r2SCAN predicts that tetragonal Y6Sc2Al [P4_2/mnm] has an electron occupation of the 4d subshell per yttrium atom of 2.1, a barycentre of the filled part of the Y 4d band referenced to the Fermi energy of -1.02 eV, an electron occupation of the 3d subshell per scandium atom of 1.7, a barycentre of the filled part of the Sc 3d band referenced to the Fermi energy of -0.81 eV, an electron occupation of the 3p subshell per aluminum atom of 2.5 and a barycentre of the filled part of the Al 3p band referenced to the Fermi energy of -1.74 eV. r2SCAN predicts that Zr3Mn6P5 [Pmmn] has an electron occupation of the 4d subshell per zirconium atom of 3.2, a barycentre of the filled part of the Zr 4d band referenced to the Fermi energy of -2.80 eV, an electron occupation of the 3d subshell per manganese atom of 5.9, a barycentre of the filled part of the Mn 3d band referenced to the Fermi energy of -2.45 eV, an electron occupation of the 3p subshell per phosphorus atom of 3.8 and a barycentre of the filled part of the P 3p band referenced to the Fermi energy of -4.79 eV.